Simulation summary

Calculations on rhombohedral InBiSe2 (#160) (300 K) with r2SCAN+rVV10 yield a median phonon group velocity (heat-carrying modes, κ_max direction) of 1.0 km s⁻¹ and a median relaxation time τ of the heat carriers in the direction of maximum thermal conductivity of 8.6 ps. Calculations on monoclinic AlAgP2S6 (#5) (300 K) with r2SCAN+rVV10 yield a median phonon group velocity (heat-carrying modes, κ_max direction) of 2.5 km s⁻¹ and a median relaxation time τ of the heat carriers in the direction of maximum thermal conductivity of 5.1 ps. With r2SCAN meta-GGA, we obtain for orthorhombic Ca2BN2Cl (#62) (300 K) a median phonon group velocity (heat-carrying modes, κ_max direction) of 2.0 km s⁻¹ and a median relaxation time τ of the heat carriers in the direction of maximum thermal conductivity of 5.4 ps. Calculations on rhombohedral ScFeSr3O6 (#167) (300 K) with r2SCAN+U yield a median phonon group velocity (heat-carrying modes, minimum-κ direction) of 2.6 km s⁻¹ and a κ-weighted median phonon lifetime for transport along the least conductive direction of 8.7 ps.